First-principles data

Task: estimate the BLYP result for USi2 in I41/amd.
Answer: U spin magnetic moment m_s 1.90 Bohr magnetons